Relaxed structures from a DFT study of an adlayer of C2H5 on Al-terminated D023-ZrAl3(110)

They can include metastable forms and reference structures, such as a clean host or a free molecule. Learned potentials proposed many of the starting structures, and made any amorphous part.

A slab (Al66C22H55Zr18), relaxed in rev-vdW-DF2 with the first 48 atoms held:
161
Lattice="12.1265 0 0 -0.2084 12.1247 0 0 0 27.5" pbc="T T F"
Al 6.063 0 6
Al 0.993 1.01 6
Al 8.05 2.021 6
Al 2.979 3.031 6
Al 10.036 4.042 6
Al 4.966 5.052 6
Al -0.104 6.062 6
Al 6.952 7.073 6
Al 1.882 8.083 6
Al 8.938 9.094 6
Al 3.869 10.104 6
Al 10.925 11.114 6
Al 3.529 0.505 7.417
Zr 10.662 1.439 7.417
Zr 5.437 2.602 7.417
Al 0.444 3.537 7.417
Al 7.502 4.546 7.417
Zr 2.508 5.481 7.417
Zr 9.41 6.644 7.417
Al 4.416 7.579 7.417
Al 11.474 8.588 7.417
Zr 6.481 9.523 7.417
Zr 1.256 10.685 7.417
Al 8.389 11.62 7.417
Al 6.063 0 8.834
Al 0.993 1.01 8.834
Al 8.05 2.021 8.834
Al 2.979 3.031 8.834
Al 10.036 4.042 8.834
Al 4.966 5.052 8.834
Al -0.104 6.062 8.834
Al 6.952 7.073 8.834
Al 1.882 8.083 8.834
Al 8.938 9.094 8.834
Al 3.869 10.104 8.834
Al 10.925 11.114 8.834
Zr 3.451 0.581 10.25
Al 10.584 1.516 10.25
Al 5.515 2.525 10.25
Zr 0.522 3.46 10.25
Zr 7.423 4.623 10.25
Al 2.43 5.558 10.25
Al 9.488 6.567 10.25
Zr 4.495 7.502 10.25
Zr 11.396 8.665 10.25
Al 6.403 9.599 10.25
Al 1.334 10.608 10.25
Zr 8.467 11.543 10.25
Al 3.877 10.092 11.468
Al 0.994 1.016 11.709
Al 8.034 2.032 11.654
Al 2.958 3.035 11.703
Al 10.054 4.039 11.693
Al 4.978 5.068 11.701
Al -0.103 6.065 11.666
Al 1.911 8.077 11.66
Al 8.918 9.104 11.701
Al 10.898 11.081 11.679
Al 5.824 12.121 11.689
Al 6.937 7.049 11.794
Zr 10.645 1.411 12.988
Zr 5.4 2.646 12.996
Zr 2.532 5.474 12.999
Zr 1.254 10.681 12.977
Zr 9.427 6.671 13.056
Zr 6.476 9.491 13.131
Al 4.389 7.545 13.207
Al 11.568 8.545 13.246
Al 3.384 0.654 13.336
Al 8.328 11.629 13.303
Al 0.516 3.473 13.351
Al 7.472 4.587 13.377
Al 3.82 10.184 14.037
Al 10.864 11.142 14.427
Al 5.95 0.017 14.495
Al 8.001 2.014 14.461
Al -0.002 6.018 14.515
Al 1.921 8.155 14.511
Al 9.207 9.105 14.464
Al 10.058 4.053 14.558
Al 4.923 5.115 14.642
Al 0.823 1.035 14.725
Al 3.04 3.02 14.751
Al 7.664 7.061 15.44
H 6.022 9.353 15.402
C 6.384 8.514 16.055
H 10.711 2.32 16.218
H 11.847 3.642 16.237
H 5.456 7.946 16.224
H 3.677 8.597 16.22
C 9.829 10.358 16.173
H 8.744 10.22 16.349
H 3.324 11.007 16.318
H 9.846 11.468 16.266
C 5.336 0.119 16.438
C 10.777 3.41 16.386
C 2.674 8.17 16.392
H 1.05 11.373 16.381
H 4.842 1.104 16.46
C 7.754 2.219 16.464
C 11.995 6.467 16.492
H -0.018 7.563 16.48
C 1.259 0.341 16.562
H 6.665 2.243 16.614
C 5.473 5.076 16.577
H 2.874 7.103 16.563
C 2.591 3.248 16.71
H 8.089 3.244 16.684
H 5.348 3.978 16.657
H 2.616 4.351 16.714
H 6.564 5.193 16.651
H 10.924 6.302 16.66
H 2.309 0.591 16.755
H 1.521 3.005 16.798
H 9.094 5.47 16.76
C 4.188 11.184 16.983
H 6.208 0.201 17.098
C 8.532 6.352 17.101
H 4.687 10.221 17.134
H 8.128 0.181 17.175
H 9.302 7.144 17.184
H 11.719 9.919 17.174
C 10.644 9.743 17.308
H 6.895 10.243 17.33
C 8.398 1.218 17.421
H 9.495 1.271 17.398
H 10.504 8.657 17.37
C 6.864 9.145 17.387
H 1.885 9.89 17.499
H 11.466 0.466 17.63
H 1.713 6.136 17.638
C 2.083 8.819 17.641
H 0.587 4.79 17.718
C 0.65 5.881 17.666
H 7.859 8.806 17.708
C 0.411 0.659 17.792
C 10.398 3.735 17.832
H 3.706 5.614 17.761
C 4.794 5.75 17.767
H 4.982 6.833 17.801
H 4.408 2.872 17.914
C 3.32 2.725 17.95
H 1.142 8.353 17.956
H 3.753 11.474 17.957
H 0.502 1.714 18.086
H 3.15 1.652 18.114
H 9.351 3.513 18.067
H 10.564 4.786 18.085
H 6.176 8.893 18.211
H 10.354 10.178 18.28
H 8.092 1.392 18.469
H 11.011 3.139 18.531
H 7.435 5.126 18.547
C 7.971 6.085 18.5
H 2.781 8.734 18.494
H 0.257 6.269 18.625
H 0.72 0.051 18.662
H 5.16 5.331 18.719
H 7.276 6.863 18.843
H 2.958 3.245 18.856
H 8.786 6.025 19.243

A slab (Al66C24H60Zr18), relaxed in rev-vdW-DF2 with the first 48 atoms held:
168
Lattice="12.1265 0 0 -0.2084 12.1247 0 0 0 27.5" pbc="T T F"
Al 6.063 0 6
Al 0.993 1.01 6
Al 8.05 2.021 6
Al 2.979 3.031 6
Al 10.036 4.042 6
Al 4.966 5.052 6
Al -0.104 6.062 6
Al 6.952 7.073 6
Al 1.882 8.083 6
Al 8.938 9.094 6
Al 3.869 10.104 6
Al 10.925 11.114 6
Al 3.529 0.505 7.417
Zr 10.662 1.439 7.417
Zr 5.437 2.602 7.417
Al 0.444 3.537 7.417
Al 7.502 4.546 7.417
Zr 2.508 5.481 7.417
Zr 9.41 6.644 7.417
Al 4.416 7.579 7.417
Al 11.474 8.588 7.417
Zr 6.481 9.523 7.417
Zr 1.256 10.685 7.417
Al 8.389 11.62 7.417
Al 6.063 0 8.834
Al 0.993 1.01 8.834
Al 8.05 2.021 8.834
Al 2.979 3.031 8.834
Al 10.036 4.042 8.834
Al 4.966 5.052 8.834
Al -0.104 6.062 8.834
Al 6.952 7.073 8.834
Al 1.882 8.083 8.834
Al 8.938 9.094 8.834
Al 3.869 10.104 8.834
Al 10.925 11.114 8.834
Zr 3.451 0.581 10.25
Al 10.584 1.516 10.25
Al 5.515 2.525 10.25
Zr 0.522 3.46 10.25
Zr 7.423 4.623 10.25
Al 2.43 5.558 10.25
Al 9.488 6.567 10.25
Zr 4.495 7.502 10.25
Zr 11.396 8.665 10.25
Al 6.403 9.599 10.25
Al 1.334 10.608 10.25
Zr 8.467 11.543 10.25
Al 3.857 10.096 11.485
Al 8.057 2.047 11.604
Al -0.091 6.06 11.644
Al 5.793 12.095 11.627
Al 0.967 1.036 11.733
Al 2.963 3.036 11.706
Al 10.065 4.04 11.675
Al 5.003 5.067 11.673
Al 6.957 7.089 11.661
Al 1.897 8.082 11.718
Al 8.963 9.134 11.81
Al 10.893 11.111 11.795
Zr 5.432 2.614 12.942
Zr 2.558 5.476 12.999
Zr 9.405 6.646 12.993
Zr 1.243 10.712 13.036
Zr 10.636 1.451 13.099
Al 7.571 4.459 13.147
Zr 6.508 9.485 13.195
Al 8.122 11.863 13.163
Al 3.43 0.652 13.264
Al 4.514 7.488 13.259
Al 11.483 8.614 13.345
Al 0.533 3.475 13.461
Al 3.801 10.14 14.058
Al 5.852 0.118 14.439
Al -0.086 6.093 14.423
Al 6.979 6.75 14.433
Al 10.095 4.04 14.536
Al 5.018 5.036 14.475
Al 7.887 2.094 14.553
Al 2.031 8.102 14.602
Al 1.182 1.005 14.692
Al 3.046 3.085 14.854
Al 8.8 8.612 15.057
H 6.247 10.092 15.299
Al 11.866 10.901 15.626
H 9.314 11.283 15.575
H 10.346 0.688 15.727
C 7.186 9.691 15.767
H 4.066 7.838 16.005
H 3.739 12.043 16.03
H 6.411 4.326 16.056
H 7.456 5.622 16.12
C 10.13 11.77 16.134
C 6.363 5.428 16.159
H 3.03 6.457 16.201
H 7.656 10.597 16.174
C 5.006 0.107 16.284
C 3.046 7.551 16.321
H 10.84 8.03 16.308
H 8.523 3.952 16.418
C 0.059 6.168 16.441
H 7.63 0.611 16.525
H 5.038 1.191 16.467
C 7.864 1.689 16.548
C 9.557 4.308 16.478
H 3.815 4.636 16.508
H 4.746 3.177 16.638
H 9.475 5.402 16.587
C 1.032 1.202 16.742
C 3.713 3.556 16.739
H 1.91 5.083 16.693
H 0.489 7.135 16.735
C 9.94 8.516 16.695
H 8.936 1.731 16.774
H 0.482 4.069 16.777
H 11.169 6.156 16.844
H 5.671 8.484 16.773
H 0.603 8.904 16.827
H 0.874 2.287 16.851
H 7.293 7.816 16.932
C 6.727 8.76 16.896
H 10.238 9.548 16.911
H 1.779 10.172 16.867
C 0.879 5.056 17.048
H 0.076 0.77 17.076
C 0.718 9.969 17.082
H 3.082 1.263 17.452
H 10.783 2.772 17.5
H 4.858 10.416 17.489
C 5.869 5.799 17.566
H 5.035 6.506 17.559
C 5.133 11.478 17.562
H 2.143 11.804 17.604
C 9.797 11.808 17.641
C 2.148 0.749 17.676
H 6.031 2.225 17.66
C 7.121 2.314 17.729
C 10.214 3.689 17.719
C 2.852 7.91 17.792
H 6.2 11.527 17.827
H 8.72 11.907 17.841
H 7.351 3.38 17.865
H 9.043 6.887 17.905
H 6.846 9.217 17.89
C 9.546 7.86 18.025
H 3.057 8.971 17.991
H 10.495 0.532 18.145
H 5.536 4.902 18.099
C 3.289 3.473 18.218
H 10.909 4.387 18.199
H 0.904 5.113 18.151
H 6.677 6.245 18.165
H 1.836 7.7 18.152
H 10.134 10.906 18.165
H 2.232 3.225 18.361
H 3.533 7.327 18.436
H 4.569 11.891 18.418
H 9.46 3.425 18.48
H 10.441 7.671 18.644
H 8.875 8.502 18.615
C 0.418 10.144 18.577
H 1.891 0.962 18.728
H 7.413 1.809 18.669
H 3.459 4.439 18.721
H 3.877 2.721 18.765
H 11.64 9.59 18.867
H 0.261 11.192 18.867
H 1.24 9.759 19.204

A slab (Al66C24H60Zr18), relaxed in rev-vdW-DF2 with the first 48 atoms held:
168
Lattice="12.1265 0 0 -0.2084 12.1247 0 0 0 27.5" pbc="T T F"
Al 6.063 0 6
Al 0.993 1.01 6
Al 8.05 2.021 6
Al 2.979 3.031 6
Al 10.036 4.042 6
Al 4.966 5.052 6
Al -0.104 6.062 6
Al 6.952 7.073 6
Al 1.882 8.083 6
Al 8.938 9.094 6
Al 3.869 10.104 6
Al 10.925 11.114 6
Al 3.529 0.505 7.417
Zr 10.662 1.439 7.417
Zr 5.437 2.602 7.417
Al 0.444 3.537 7.417
Al 7.502 4.546 7.417
Zr 2.508 5.481 7.417
Zr 9.41 6.644 7.417
Al 4.416 7.579 7.417
Al 11.474 8.588 7.417
Zr 6.481 9.523 7.417
Zr 1.256 10.685 7.417
Al 8.389 11.62 7.417
Al 6.063 0 8.834
Al 0.993 1.01 8.834
Al 8.05 2.021 8.834
Al 2.979 3.031 8.834
Al 10.036 4.042 8.834
Al 4.966 5.052 8.834
Al -0.104 6.062 8.834
Al 6.952 7.073 8.834
Al 1.882 8.083 8.834
Al 8.938 9.094 8.834
Al 3.869 10.104 8.834
Al 10.925 11.114 8.834
Zr 3.451 0.581 10.25
Al 10.584 1.516 10.25
Al 5.515 2.525 10.25
Zr 0.522 3.46 10.25
Zr 7.423 4.623 10.25
Al 2.43 5.558 10.25
Al 9.488 6.567 10.25
Zr 4.495 7.502 10.25
Zr 11.396 8.665 10.25
Al 6.403 9.599 10.25
Al 1.334 10.608 10.25
Zr 8.467 11.543 10.25
Al 3.856 10.104 11.465
Al 8.039 2.031 11.586
Al 7.003 7.124 11.592
Al 5.782 12.085 11.633
Al 0.948 1.043 11.737
Al 2.975 3.014 11.72
Al 10.045 4.047 11.658
Al 5.04 5.066 11.749
Al -0.086 6.055 11.672
Al 1.893 8.087 11.714
Al 8.989 9.136 11.802
Al 10.893 11.116 11.784
Zr 5.455 2.57 12.993
Zr 2.557 5.464 12.993
Zr 9.423 6.652 13.008
Zr 1.237 10.699 13.046
Zr 10.571 1.484 13.056
Zr 6.51 9.489 13.111
Al 3.432 0.618 13.23
Al 7.613 4.4 13.207
Al 4.512 7.501 13.225
Al 8.061 11.889 13.19
Al 0.449 3.53 13.306
Al 11.524 8.568 13.392
Al 3.81 10.122 14.034
Al 6.967 6.758 14.237
Al 10.115 4.058 14.549
Al 0.024 6.042 14.546
Al 5.776 0.099 14.558
Al 1.002 0.939 14.574
Al 7.9 2.062 14.632
Al 2.128 8.053 14.626
Al 2.936 3.202 14.721
Al 4.806 5.225 14.725
Al 8.787 8.546 15.142
H 6.167 9.697 15.197
H 9.368 10.752 15.393
Al 11.911 10.713 15.638
H 10.124 0.222 15.681
C 7.125 9.554 15.765
H 4.249 7.909 15.966
H 11.284 1.909 16.065
H 7.396 10.571 16.073
C 10.048 11.315 16.066
H 4.501 1.994 16.198
H 0.622 2.827 16.202
H 10.479 7.261 16.233
H 4.62 10.327 16.161
H 3.678 11.798 16.228
C 0.241 1.793 16.267
H 6.896 5.276 16.347
H 3.185 6.58 16.341
C 4.713 11.428 16.3
H 2.932 1.266 16.366
C 3.446 2.242 16.436
H 8.46 4.137 16.409
C 3.237 7.679 16.35
H 5.838 3.919 16.475
C 9.517 4.442 16.46
C 5.829 5.023 16.478
H 9.483 5.542 16.469
H 7.681 0.524 16.571
C 7.973 1.589 16.603
H 2.208 4.947 16.561
C 0.353 6.142 16.572
C 9.957 8.103 16.7
H 9.048 1.563 16.832
H 0.633 7.192 16.767
H 6.836 7.644 16.828
H 10.745 8.874 16.786
H 1.367 9.265 16.845
C 6.708 8.73 16.991
H 11.514 6.013 17.074
C 1.351 5.193 17.212
C 0.91 10.201 17.196
H 1.751 10.921 17.16
H 5.656 8.886 17.269
H 0.873 4.236 17.454
C 9.578 11.227 17.526
H 6.153 2.296 17.61
H 8.487 11.118 17.626
C 0.449 1.232 17.672
C 5.187 11.63 17.744
H 11.975 0.335 17.833
C 7.239 2.254 17.766
H 10.083 2.833 17.846
C 10.117 3.927 17.766
C 5.37 5.546 17.838
C 3.13 8.169 17.79
H 1.491 0.951 17.873
C 3.362 2.733 17.88
H 7.576 3.282 17.946
H 11.164 4.22 17.898
H 7.322 8.991 17.861
H 3.232 9.26 17.871
H 6.24 11.353 17.893
H 4.282 5.504 17.977
H 5.664 6.59 17.992
H 10.046 0.012 18.084
H 5.283 0.55 18.051
H 4.022 3.585 18.06
H 8.721 6.91 18.076
C 9.515 7.673 18.103
H 10.034 10.385 18.059
H 2.352 3.037 18.172
H 1.763 5.591 18.157
H 2.169 7.899 18.251
H 0.152 1.966 18.442
H 3.917 7.719 18.415
H 4.587 11.019 18.441
H 3.665 1.934 18.581
H 9.565 4.33 18.635
C 0.456 10.006 18.647
H 7.409 1.692 18.702
H 5.834 4.961 18.652
H 10.363 7.231 18.657
H 9.142 8.512 18.707
H 11.878 9.166 18.743
H -0.038 10.893 19.067
H 1.31 9.779 19.309

A slab (Al66C24H60Zr18), relaxed in rev-vdW-DF2 with the first 48 atoms held:
168
Lattice="12.1265 0 0 -0.2084 12.1247 0 0 0 27.5" pbc="T T F"
Al 6.063 0 6
Al 0.993 1.01 6
Al 8.05 2.021 6
Al 2.979 3.031 6
Al 10.036 4.042 6
Al 4.966 5.052 6
Al -0.104 6.062 6
Al 6.952 7.073 6
Al 1.882 8.083 6
Al 8.938 9.094 6
Al 3.869 10.104 6
Al 10.925 11.114 6
Al 3.529 0.505 7.417
Zr 10.662 1.439 7.417
Zr 5.437 2.602 7.417
Al 0.444 3.537 7.417
Al 7.502 4.546 7.417
Zr 2.508 5.481 7.417
Zr 9.41 6.644 7.417
Al 4.416 7.579 7.417
Al 11.474 8.588 7.417
Zr 6.481 9.523 7.417
Zr 1.256 10.685 7.417
Al 8.389 11.62 7.417
Al 6.063 0 8.834
Al 0.993 1.01 8.834
Al 8.05 2.021 8.834
Al 2.979 3.031 8.834
Al 10.036 4.042 8.834
Al 4.966 5.052 8.834
Al -0.104 6.062 8.834
Al 6.952 7.073 8.834
Al 1.882 8.083 8.834
Al 8.938 9.094 8.834
Al 3.869 10.104 8.834
Al 10.925 11.114 8.834
Zr 3.451 0.581 10.25
Al 10.584 1.516 10.25
Al 5.515 2.525 10.25
Zr 0.522 3.46 10.25
Zr 7.423 4.623 10.25
Al 2.43 5.558 10.25
Al 9.488 6.567 10.25
Zr 4.495 7.502 10.25
Zr 11.396 8.665 10.25
Al 6.403 9.599 10.25
Al 1.334 10.608 10.25
Zr 8.467 11.543 10.25
Al 1.892 8.101 11.442
Al 8.049 2.08 11.615
Al 5.793 12.099 11.632
Al 0.983 0.993 11.687
Al 2.97 3.009 11.745
Al 10.065 4.057 11.664
Al 5.003 5.048 11.67
Al -0.095 6.104 11.678
Al 6.949 7.076 11.684
Al 8.929 9.092 11.748
Al 3.854 10.075 11.697
Al 10.866 11.085 11.797
Zr 10.678 1.436 13.043
Zr 5.449 2.58 13.002
Zr 2.564 5.51 12.991
Zr 9.392 6.641 13.028
Zr 1.198 10.687 13.049
Zr 6.466 9.521 13.066
Al 7.546 4.485 13.175
Al 8.072 11.98 13.228
Al 4.503 7.539 13.259
Al 11.342 8.631 13.259
Al 3.459 0.535 13.446
Al 0.522 3.553 13.374
Al 1.836 8.078 13.991
Al 5.002 5.056 14.441
Al 10.163 4.005 14.472
Al -0.084 6.115 14.471
Al 6.989 6.824 14.486
Al 1.002 1.195 14.565
Al 8.095 2.211 14.612
H 8.03 9.84 14.572
Al 3.831 9.995 14.558
Al 5.706 12.094 14.634
Al 3.043 3.084 14.874
Al 9.349 7.953 15.658
C 8.227 9.611 15.654
H 0.693 9.948 15.807
Al 11.145 11.923 15.81
H 11.202 9.373 16.046
H 8.668 10.54 16.038
H 3.883 8.029 16.088
H 6.237 2.638 16.166
H 6.062 4.54 16.246
C 6.137 5.647 16.217
H 2.589 6.291 16.196
H 6.684 8.181 16.279
H 2.319 8.799 16.291
C 3.409 8.995 16.339
H 6.123 9.836 16.312
C 10.096 4.439 16.44
H 7.233 5.722 16.392
C 0.44 6.604 16.369
H 0.454 7.706 16.414
C 11.9 10.163 16.391
H 8.915 0.184 16.516
C 7.269 2.375 16.459
H 10.078 5.537 16.474
C 7.017 9.222 16.485
H 3.126 0.789 16.623
H 7.215 1.297 16.63
H 2.099 11.359 16.593
H 4.989 0.897 16.74
C 0.989 0.976 16.666
H 9.084 4.132 16.713
H 4.453 11.318 16.688
C 5.276 12.045 16.653
H 9.877 1.598 16.792
H 1.082 2.058 16.849
H 3.835 4.361 16.764
C 9.874 0.508 16.942
H 4.54 2.773 16.877
C 3.567 3.297 16.855
H 1.713 4.941 16.897
C 1.753 6.034 16.867
C 2.269 0.243 17.026
H 0.013 3.946 17.05
H 11.763 6.297 17.045
H 4.3 6.205 17.291
H 0.192 0.714 17.393
C 11.114 3.9 17.441
C 5.387 6.221 17.423
H 5.661 7.259 17.634
H 7.26 9.257 17.559
H 10.924 2.852 17.706
C 9.633 7.765 17.663
H 7.199 11.558 17.685
C 7.572 3.003 17.822
H 7.531 4.099 17.829
C 3.72 9.3 17.808
H 2.009 6.385 17.884
H 10.691 7.594 17.901
C 0.054 9.975 17.891
C 6.16 11.837 17.902
H 9.448 8.817 17.958
H 4.8 9.339 18.001
H 2.423 0.146 18.114
H 0.607 9.041 18.097
H 8.556 2.71 18.214
C 2.917 3.124 18.236
H 3.288 10.25 18.15
H 1.874 3.467 18.286
H 5.617 5.632 18.327
H 8.921 5.797 18.339
H 0.649 10.795 18.316
C 9.914 0.168 18.438
H 11.104 4.475 18.385
H 6.408 0.622 18.517
H 7.703 7.077 18.468
H 3.307 8.506 18.456
H 11.248 9.924 18.465
H 5.751 11.048 18.549
H 2.938 2.082 18.576
H 6.819 2.667 18.561
C 8.777 6.864 18.562
H 9.536 11.219 18.614
H 10.88 0.418 18.909
H 9.137 0.71 19.004
H 3.475 3.711 18.986
H 9.034 7.004 19.627

A slab (Al66C24H60Zr18), relaxed in rev-vdW-DF2 with the first 48 atoms held:
168
Lattice="12.1265 0 0 -0.2084 12.1247 0 0 0 27.5" pbc="T T F"
Al 6.063 0 6
Al 0.993 1.01 6
Al 8.05 2.021 6
Al 2.979 3.031 6
Al 10.036 4.042 6
Al 4.966 5.052 6
Al -0.104 6.062 6
Al 6.952 7.073 6
Al 1.882 8.083 6
Al 8.938 9.094 6
Al 3.869 10.104 6
Al 10.925 11.114 6
Al 3.529 0.505 7.417
Zr 10.662 1.439 7.417
Zr 5.437 2.602 7.417
Al 0.444 3.537 7.417
Al 7.502 4.546 7.417
Zr 2.508 5.481 7.417
Zr 9.41 6.644 7.417
Al 4.416 7.579 7.417
Al 11.474 8.588 7.417
Zr 6.481 9.523 7.417
Zr 1.256 10.685 7.417
Al 8.389 11.62 7.417
Al 6.063 0 8.834
Al 0.993 1.01 8.834
Al 8.05 2.021 8.834
Al 2.979 3.031 8.834
Al 10.036 4.042 8.834
Al 4.966 5.052 8.834
Al -0.104 6.062 8.834
Al 6.952 7.073 8.834
Al 1.882 8.083 8.834
Al 8.938 9.094 8.834
Al 3.869 10.104 8.834
Al 10.925 11.114 8.834
Zr 3.451 0.581 10.25
Al 10.584 1.516 10.25
Al 5.515 2.525 10.25
Zr 0.522 3.46 10.25
Zr 7.423 4.623 10.25
Al 2.43 5.558 10.25
Al 9.488 6.567 10.25
Zr 4.495 7.502 10.25
Zr 11.396 8.665 10.25
Al 6.403 9.599 10.25
Al 1.334 10.608 10.25
Zr 8.467 11.543 10.25
Al 1.891 8.095 11.466
Al 4.986 5.051 11.634
Al 6.09 0.004 11.689
Al 0.98 0.977 11.71
Al 8.07 2.029 11.674
Al 2.95 3.006 11.747
Al 10.034 4.042 11.745
Al 12.005 6.076 11.706
Al 6.961 7.072 11.663
Al 8.96 9.1 11.738
Al 3.866 10.098 11.667
Al 10.889 11.082 11.816
Zr 5.435 2.615 13.002
Zr 2.577 5.513 12.972
Zr 6.503 9.52 12.995
Zr 10.684 1.449 13.093
Al 7.393 4.59 13.114
Zr 9.383 6.621 13.066
Al 4.467 7.582 13.123
Zr 1.247 10.661 13.069
Al 11.423 8.512 13.208
Al 0.442 3.633 13.344
Al 3.52 0.514 13.426
Al 8.449 11.579 13.409
Al 1.953 8.049 14.036
Al 8.1 2.084 14.437
Al 5.001 5.135 14.415
Al 1.022 1.232 14.536
Al 6.77 7.152 14.467
Al 3.957 10.026 14.5
Al 0.189 6.103 14.568
Al 5.884 12.073 14.587
Al 8.809 9.02 14.714
Al 3.131 3.09 14.845
H 9.552 5.916 15.422
H 0.93 10.405 15.397
Al 10.554 3.383 15.473
H 8.287 4.655 15.484
H 11.527 9.517 15.554
Al 11.046 12.05 15.823
C 9.264 4.936 15.901
H 3.918 8.039 15.991
C -0.031 10.35 15.992
C 6.059 5.948 16.122
H 6.21 4.85 16.159
H 0.036 7.889 16.231
H 2.383 8.863 16.209
C 3.482 9.022 16.241
H 7.128 6.212 16.285
C 7.894 2.224 16.444
H 3.381 0.841 16.476
C 0.042 6.813 16.459
H 2.405 11.383 16.475
C 1.245 0.965 16.555
H 7.9 1.14 16.6
H 5.798 2.846 16.563
H 4.663 11.318 16.624
C 5.519 12.003 16.597
H 4.217 4.216 16.684
H 2.516 4.54 16.747
C 9.192 9.08 16.679
H 5.301 0.857 16.847
H 1.325 2.02 16.827
H 0.627 3.585 16.789
C 3.242 3.711 16.783
C 2.544 0.27 16.895
H 8.82 2.547 16.947
H 11.167 6.623 16.865
H 10.089 8.48 16.884
H 9.449 10.112 16.951
C 11.707 3.611 17.127
H 2.124 6.752 17.128
H 7.045 8.845 17.127
H 0.451 0.618 17.247
C 6.709 2.827 17.183
H 11.496 4.683 17.204
H 4.192 6.323 17.228
H 8.951 12.105 17.204
H 7.275 10.89 17.324
C 9.114 5.157 17.419
C 5.279 6.401 17.356
C 0.335 10.003 17.446
C 10.181 0.271 17.479
H 6.918 3.849 17.521
C 1.113 6.558 17.52
C 8.03 8.58 17.544
H 1.134 9.256 17.537
H 10.143 1.365 17.55
H 5.513 7.438 17.61
H 8.058 7.49 17.645
H 8.14 5.579 17.712
C 3.841 9.345 17.694
C 6.498 11.568 17.692
H 9.876 5.826 17.838
H 4.928 9.411 17.83
H 1.1 5.527 17.897
H 2.713 0.198 17.983
H 9.202 4.21 17.968
H 11.582 9.585 17.951
H 3.409 10.293 18.04
H 0.655 10.875 18.029
H 6.471 2.258 18.099
H 7.217 0.296 18.159
C 3.236 3.079 18.176
H 5.55 5.778 18.228
H 3.99 2.285 18.275
H 0.971 7.22 18.393
H 3.472 8.554 18.371
H 2.264 2.65 18.453
H 5.974 11.045 18.51
H 12.031 2.043 18.648
C 11.616 3.054 18.553
H 8.064 8.994 18.567
H 10.582 3.005 18.929
H 3.471 3.844 18.939
H 10.113 10.753 18.94
C 10.254 11.842 18.883
H 11.275 12.052 19.237
H 0.051 3.695 19.257
H 9.774 0.169 19.619
